DFT results

We ran r2SCAN+rVV10 on KGaGeS<sub>4</sub> (P2<sub>1</sub>) and found that its theoretical energy gap is 2.92 eV.
We ran r²SCAN on Zr<sub>4</sub>SiC<sub>2</sub> (Cmcm) and found that its mean atomic volume is 16.2 Å3/atom.
We ran r²SCAN on Ba<sub>2</sub>(PO<sub>4</sub>)I (P2<sub>1</sub>/c) and found that its m<sub>e</sub>* is 0.52 m0.
When Nb<sub>14</sub>SnSb (Cmmm) is calculated with r²SCAN, the average QTAIM charge of Nb is 0.13 e, the average QTAIM charge of Sn is -0.83 e and the average QTAIM charge of Sb is -1.03 e.
We ran r2SCAN+rVV10 on C<sub>18</sub>H<sub>12</sub>N<sub>2</sub>O<sub>4</sub> (P-1) and found that its VB1–VB2 splitting is 0.17 eV.
We ran r²SCAN on LiV<sub>2</sub>B<sub>6</sub> (P6/mmm) and found that its imaginary part of the interband dielectric function at 3 eV is 10 and its imaginary part of the interband dielectric function at 5 eV is 7.8.
When NaTl<sub>4</sub>Br<sub>5</sub> (Immm) is calculated with r2SCAN+rVV10, the average QTAIM charge of Na is 0.88 e, the average QTAIM charge of Tl is 0.66 e and the average QTAIM charge of Br is -0.71 e.
When AgMnVO<sub>4</sub> (Pnma) is calculated with HSE, the theoretical smallest direct gap is 3.31 eV.
When RbK₂YV₂O₈ (P3̄m1) is calculated with r2SCAN shifted to the HSE06 gap, the energy at which direct absorption first reaches 1 per micrometre is 5.11 eV, the theoretical excess of the optical onset over the energy gap is 0.13 eV, the energy at which direct absorption first reaches 10 per micrometre is 5.40 eV, the optical absorption coefficient for vertical transitions at a wavelength of 589 nm is 0.00 per μm and the ideal solar cell efficiency for a 0.5 μm thick absorber with direct absorption only is 0.0 %.
When Ta<sub>3</sub>Ga<sub>2</sub> (P4/mbm) is calculated with r²SCAN, the first-neighbor distance r(Ga–Ga) is 2.44 Å and the minimum tantalum–gallium bond distance d<sub>min</sub> is 2.60 Å.
When RbRuTeO<sub>6</sub> (P312) is calculated with r²SCAN, the m*<sub>DOS</sub> (electrons) is 4.7 m0, the N<sub>c</sub> at 300 K is 2.6e+20 per cm³, the energy offset of the next same-spin conduction band is 0.49 eV, the m<sub>h</sub>* is 12 m0, the hole density-of-states effective mass is 10 m0 and the effective density of states at the valence band edge at 300 K is 7.9e+20 per cm³.
When Ti<sub>3</sub>NbN<sub>4</sub> (Pm-3m) is calculated with r²SCAN, the formation energy is -1.73 eV atom⁻¹.
We ran r²SCAN on Sc<sub>6</sub>InAl<sub>3</sub> (P2<sub>1</sub>/m) and found that its Fermi-level density of states is 0.71 per eV per atom.
We ran r²SCAN on Y4Pt3Cu (Pm) and found that its unscreened free-carrier plasma energy ħω_p is 3.43 eV, its lowest of the three principal unscreened plasma energies is 2.80 eV, its lowest volume plasmon energy E<sub>p</sub> is 12.47 eV, its plasmonic quality factor −ε<sub>1</sub>/ε<sub>2</sub> at 633 nm is 0.17, its α<sub>s</sub> (opaque sample) is 43 % and its luminous transmittance of a 10 nm thick film is 36 %.
When Cs<sub>5</sub>TaO<sub>4</sub>Cl<sub>2</sub> (Amm2) is calculated with r2SCAN+rVV10, the formation energy is -2.37 eV atom⁻¹.
When La<sub>4</sub>RhPd<sub>2</sub> (Cm) is calculated with r²SCAN, the 5d-projected local density of states at the Fermi level per eV per lanthanum atom is 0.89, the 4f-projected local density of states at the Fermi level per eV per lanthanum atom is 0.081, the 4d-projected local density of states at the Fermi level per eV per rhodium atom is 0.21 and the 4d-projected local density of states at the Fermi level per eV per palladium atom is 0.090.
When Ba<sub>2</sub>CaO<sub>3</sub> (P-3m1) is calculated with r²SCAN, the V<sub>zz</sub> at the Ba nucleus is -9.75 ×10²¹ V/m², the electric field gradient asymmetry η at the barium nucleus is 0.00, the magnitude of the Ba quadrupole coupling constant is 55.6 MHz, the frequency of the uppermost Ba NQR line is 27.8 MHz, the V<sub>zz</sub> at the Ca nucleus is 2.44 ×10²¹ V/m² and the electric field gradient asymmetry η at the calcium nucleus is 0.00.
We ran r²SCAN on ZnIn2GaSn2 (Ibam) and found that its minimum zinc–tin bond distance d<sub>min</sub> is 2.83 Å, its minimum gallium–tin bond distance d<sub>min</sub> is 2.93 Å and its minimum indium–tin bond distance d<sub>min</sub> is 3.15 Å.
We ran r²SCAN on V<sub>3</sub>CoIr<sub>6</sub> (P2<sub>1</sub>/m) and found that its magnetic moment per atom is 0.03 Bohr magnetons per atom.
We ran r²SCAN on Mg<sub>2</sub>Ir<sub>2</sub>Zn (P4/mbm) and found that its crystal density is 10 g/cm3.
We ran r²SCAN on BaRhN (P42/mmc) and found that its unscreened free-carrier plasma energy ħω_p is 4.83 eV, its lowest of the three principal unscreened plasma energies is 0.77 eV, its lowest volume plasmon energy E<sub>p</sub> is 21.14 eV, its α<sub>s</sub> (opaque sample) is 48 %, its luminous transmittance of a 10 nm thick film is 62 % and its hyperbolic bandwidth is 0.72 eV.
When CsVOF<sub>4</sub> (Pnma) is calculated with r2SCAN + spin-orbit coupling, the valence-band spin splitting is 0.00 meV, the spin-splitting coefficient α<sub>VB</sub> is 0.00 eV Å, the energy separation of the spin-split conduction bands is 0.00 meV and the conduction band spin splitting parameter α<sub>c</sub> is 0.00 eV Å.
When Ba3SrPo4 (Cmmm) is calculated with r2SCAN + spin-orbit coupling, the valence-band spin splitting is 0.00 meV, the spin-splitting coefficient α<sub>VB</sub> is 0.00 eV Å, the energy separation of the spin-split conduction bands is 0.00 meV and the conduction band spin splitting parameter α<sub>c</sub> is 0.00 eV Å.
We ran r²SCAN on IrSb (P6<sub>3</sub>/mmc) and found that its hyperbolic bandwidth is 0.00 eV and its average interband contribution to Im(ε) in the 800–2500 nm range is 17.